Computed values

| compound | case | theory | remark | result |
|---|---|---|---|---|
| a-SiO₂ with a free-OH surface coverage of 1.4 groups/nm² | etch step (*O)SiF3 + HF(g) + HF(g) → *OH + HF(g) + SiF4(g) (HF breaking the last Si-O back bond, with a second HF as the proton's relay; once the site has reacted with 2 HF), at the Si that starts bonded to F at 1.56, F at 1.57, F at 1.58 and O at 1.59 Å, whose 1.59 Å bond breaks, 1.45 nm² cell | HSE06-D3(BJ)//r2SCAN+rVV10 | not checked against measurements; one patch of a glass that a learned potential made; one site of one small amorphous model; the surface is metastable, as it has a lower form | combined adsorption energy E_ads of both molecules in the pre-reaction complex (negative if favourable) -1.13 eV; overall reaction energy (isolated reactants to isolated products) 0.11 eV; relative energy of the adsorbed product state (separated reactants = 0) -0.76 eV; energy cost of releasing both volatile products from the surface into the gas phase 0.87 eV |
| amorphous Si3N4 with 4.3 NH2 and 4.3 NH per nm² | etch step (*N)SiF3 + HF(g) + NH3(g) → *NH + NH3(g) + SiF4(g) (HF breaking the last Si-N back bond, with NH3 as the proton's relay; once the site has reacted with 2 HF), at the Si that starts bonded to F at 1.57, F at 1.58, F at 1.59 and N at 1.68 Å, whose 1.68 Å bond breaks, 1.16 nm² cell | HSE06-D3(BJ)//r2SCAN+rVV10 | not checked against measurements; one patch of a glass that a learned potential made; one site of one small amorphous model; the reference surface relaxed to a lower form; the surface is metastable, as it has a lower form | combined adsorption energy E_ads of both molecules in the pre-reaction complex (negative if favourable) -1.47 eV |
| hydrogen-terminated germanium (110) with one Ge-H bond per top-layer atom | etch step (*Ge)(*GeH)Ge(OH)2 + H2O(g) + H2O(g) → (*Ge)Ge(OH)3 + *GeH2 + H2O(g) (H2O breaking the Ge-Ge chain bond, with a second H2O as the proton's relay; once the site has reacted with 1 H2O), 1.36 nm² cell | HSE06-D3(BJ)//r2SCAN+rVV10 | not checked against measurements | combined adsorption energy E_ads of both molecules in the pre-reaction complex (negative if favourable) -0.91 eV; overall reaction energy (isolated reactants to isolated products) 0.65 eV; ΔE_rxn (separated reactants → separated products, best site found) 0.58 eV; relative energy of the adsorbed product state (separated reactants = 0) 0.33 eV; desorption energy E_des of the volatile product 0.33 eV |